Computed values

Sb2TeSe2 (space group R-3m); r2SCAN+rVV10; density: 6.05 g/cm³; energy above competing phases: 48 meV/atom; cohesive energy: 2.87 eV/atom